clean Rh(111) vs. a-Si3N4 bearing 4.3 NH2/nm² and 4.3 NH/nm², initial uptake of MoF6 with no inhibitor, gas-phase precursor at a pressure of 10 Pa by transition-state theory on r2SCAN+rVV10 (no better than guessing on published processes) (remark: this method missed its lab check on sticking probabilities; first steps on ideal surfaces, not a film's selectivity; one patch of a glass that a learned potential made; the limits are for a further step that takes 1 s or no time; the slab has a lower form; this approach missed its lab check on selectivity) -> lower limit of log_10[R_uptake(Rh(111))/R_uptake(Si3N4)] at 250 °C -2.9, lower limit of log_10[R_uptake(Rh(111))/R_uptake(Si3N4)] at 400 °C -5.0, lower limit of log_10[R_uptake(Rh(111))/R_uptake(Si3N4)] at 550 °C -6.0, upper limit of the common logarithm of the uptake rate on Rh(111) divided by that on Si3N4, 250 °C 0.2, upper limit of the common logarithm of the uptake rate on Rh(111) divided by that on Si3N4, 400 °C 1.0, upper limit of the common logarithm of the uptake rate on Rh(111) divided by that on Si3N4, 550 °C 1.7